formula  symmetry  system  method  remark  result
reaction Hdmpd* → dmpd* + H* on Ru(10-15)  -  Hdmpd: 2,4-dimethyl-1,3-pentadiene, dmpd: 2,4-dimethylpentadienyl  r²SCAN+rVV10//rev-vdW-DF2  not checked against measurements  energy change of the surface reaction, each species adsorbed on its own -0.75 eV
hydroxylated rutile SnO2(110), with 4.7 terminal OH and 4.7 bridging OH per nm²  -  band of the bend of OH bonded to two Sn (the lower in wavenumber of 2 such; 6 modes per cell), 1.3 nm² per periodic cell  r²SCAN+rVV10  such values missed their lab check in r2SCAN+rVV10  harmonic band position averaged over modes with intensities as weights 1037 1/cm; harmonic band position after H → D exchange 758 1/cm
the first transition state in the aqueous cleavage of the Si-O bond of Si(OSi(OH)3)F2-OSi(OH)3 (a cluster model of SiO2) by H3PO4  -  3 further explicit waters, etchant at 1 mol/L, associative path; at this point: Si-O forms  ωB97M-V/SMD//B3LYP-D4  -  Wiberg bond index of the Si–O bond to the leaving group 0.73; net atomic charge of the silicon centre from intrinsic atomic orbitals 2.03 e; net atomic charge of the leaving O from IAO population analysis -1.02 e; Wiberg bond order of the Si–O bond being formed 0.21
atomic F adsorbed on Mo(110), with half a layer of O in threefold hollows (2×1)  -  coverage 0.89 per nm²  RPBE  not checked against measurements  electronic adsorption energy ΔE_ads, exothermic negative -4.37 eV; adsorption energy referenced to half a gas-phase F₂ molecule -3.38 eV
the second transition state in the aqueous cleavage of the Si-O bond of Si(OH)3-OGe(OH)3 (a cluster model of SiGe's oxide) by OH⁻  -  3 further explicit waters, etchant at 1 mol/L, associative path; at this point: Si-O breaks  B3LYP-D4/C-PCM  -  distance between the central Si and the leaving O 2.249 Å; modulus of the imaginary frequency ωi 169 1/cm
rutile TiO2  P42/mnm  interstitial Cu  DFT (r2SCAN)  this charge state isn't settled  dNN(Cu–O) at q = +3 1.86 Å
dissociation of adsorbed CH₂CHCHO into adsorbed CH₂CHCO and H on Rh(111)  -  -  optB88-vdW//rev-vdW-DF2  the same calculation in rev-vdW-DF2 missed its lab check  activation energy (Ea) relative to the adsorbed reactant state 0.38 eV; apparent activation barrier, referenced to the gas-phase reactant -1.67 eV
reaction Ta(N(CH3)2)3(NH)* → Ta(N(CH3)2)2(NH)* + N(CH3)2* on N-terminated ε-TaN(10-11)  -  -  harmonic transition-state theory on optB88-vdW//rev-vdW-DF2  the same calculation in rev-vdW-DF2 missed its lab check on barriers; no saddle was found on the path  log10 of the forward rate constant in s⁻¹ at 200 °C 9.3; log10 of the forward rate constant in s⁻¹ at 300 °C 10.2; log10 of the forward rate constant in s⁻¹ at 400 °C 10.8; lg(k_rev/s⁻¹) at 300 °C, site-normalised, unit coverages 0.6